Computed values

Calculations on As on the Se site (site 1 of 5) in HfSSe in P1, No. 1 (1-in-10 replacement) with PBEsol (remark: doubtful: it includes the strain energy of another functional's geometry) yield a substitutional energy of 2.05 eV.
With PET-OMat-S+D3(BJ) (machine-learned potential), we obtain for Ga substituting for In in Sc2InN3 in P2/m (1 in 4) a substitutional energy of -0.48 eV.
Calculations on Si on the Al site (next to 2 As and 2 P) in Al2In6P5As3 in P1, No. 1 (1-in-4 replacement) with r2SCAN (remark: doubtful) yield a substitutional energy of 2.03 eV.
With PBEsol, we obtain for Pt on the Hf site in cubic Hf3N4 in I-43d, No. 220 (1-in-12 replacement) a substitutional energy of 7.68 eV.
Calculations on Al on the In site in GaInO3 II (1-in-8 replacement) with r²SCAN+D3(BJ) yield a substitutional energy of -2.81 eV.
With vdW-DF3-opt2, we obtain for Te substituting for S (site 2 of 3) in Cu2CdSiS4 in Pmn21 (1 in 16) (remark: doubtful: it includes the strain energy of another functional's geometry) a substitutional energy of 1.48 eV.
With PBEsol, we obtain for In substituting for Sc in rock-salt ScSe in Fm-3m (1 in 16) (remark: doubtful) a substitutional energy of 2.91 eV.
With r²SCAN+SOC, we obtain for Mo on the Ta site (site 2 of 2) in VTi2Ta3C6 in P-1, No. 2 (1-in-6 replacement) (remark: doubtful: it includes the strain energy of another functional's geometry) a substitutional energy of 1.49 eV.
Calculations on S on the Br site in HfCl2Br2 in P2/c, No. 13 (1-in-12 replacement) with r²SCAN+D3(BJ) yield a substitutional energy of 2.39 eV.
With HSE06, we obtain for S on the Sb site in Ga5PAs3Sb in Cm, No. 8 (1-in-5 replacement) (remark: doubtful: it includes the strain energy of another functional's geometry) a substitutional energy of 0.19 eV.
Calculations on Sn on the In site (site 1 of 2) in AlIn2As3 in P6_3mc, No. 186 (1-in-16 replacement) with r²SCAN+D3(BJ) (remark: doubtful) yield a substitutional energy of 1.21 eV.
Calculations on Au on the Pd site (site 3 of 3) in GaPd4La2As3 in C222, No. 21 (1-in-12 replacement) with PBEsol yield a substitutional energy of 0.72 eV.
With r2SCAN, we obtain for Fe on the Mn site in Ir3Mn in I4/mmm, No. 139 (1-in-8 replacement) a substitutional energy of 0.68 eV.
With BEEF-vdW, we obtain for Cu on the Be site in Zn2Be2STe3 in P-4m2, No. 115 (1-in-8 replacement) a substitutional energy of 0.77 eV.
With HSE06, we obtain for As on the Sb site (5-fold site) in BiRh4Sr2Sb3 in C222, No. 21 (1-in-9 replacement) a substitutional energy of 0.00 eV.
Calculations on Sb on the Se site in Cd2Rb2OSe2 in C2/m, No. 12 (1-in-8 replacement) with PBEsol yield a substitutional energy of 2.33 eV.
Calculations on Mo substituting for W in TaWV2C4 in P2/m (1 in 4) with PET-OMat-S (machine-learned potential) yield a substitutional energy of -0.21 eV.
With r2SCAN, we obtain for Al substituting for Zn in Ba3Zn2Sn2 in C2/m (1 in 8) a substitutional energy of 0.05 eV.
Calculations on Al on the Pt site (site 1 of 3) in Pt4Zr3 in R-3, No. 148 (1-in-16 replacement) with PBEsol yield a substitutional energy of 1.26 eV.
Calculations on Hf on the Sc site (3-fold site) in Sc3C2Sb in P6_3/mmc, No. 194 (1-in-18 replacement) with r²SCAN-L (remark: doubtful: it includes the strain energy of another functional's geometry) yield a substitutional energy of -1.27 eV.
Calculations on K on the Ba site in Mg17Ba2 in R-3m, No. 166 (1-in-4 replacement) with PET-MAD-S 1.6 (machine-learned potential) yield a substitutional energy of 1.32 eV.
Calculations on Ni on the Co site in GaCoCuO4 in Imma, No. 74 (1-in-4 replacement) with r²SCAN+rVV10 (remark: not the ground state) yield a substitutional energy of 0.69 eV.
With PET-OMat-S (machine-learned potential), we obtain for Gd substituting for La in La2Ir4Sn3Sb in C222 (1 in 6) a substitutional energy of 0.48 eV.
With PET-OMat-S (machine-learned potential), we obtain for Ga on the Al site in AlPt5Mg4 in P4/mmm, No. 123 (1-in-4 replacement) a substitutional energy of 1.00 eV.